TmNiC2 (Amm2), (100) surface, no spin by DFT-r2SCAN => E_surf 2.0 J/m2
(20-21) HoCo4Ni surface (P-6m2, hexagonal) by DFT-r2SCAN => E_surf 2.1 J/m2
(001) Ni2Co3O8 surface (Imm2, orthorhombic) by DFT-r2SCAN (remark: may be polar) => E_surf 1.0 J/m2
Pt8(SO4)7(SeO4) (C2), (22-1) surface by DFT-r2SCAN (remark: perhaps lowered by a distortion) => E_surf 0.5 J/m2
(131) Au2Ga surface (Cmc21, orthorhombic) by DFT-r2SCAN => E_surf 0.7 J/m2
(041) TiTe5 surface (Cmcm, orthorhombic) by optB86b-vdW => E_surf 0.3 J/m2
(11-1) Ti3ON surface (C2/m, monoclinic) by DFT-r2SCAN => E_surf 2.1 J/m2
(11-20) HgCd4Te5 surface (R3m, rhombohedral) by DFT-r2SCAN => E_surf 0.2 J/m2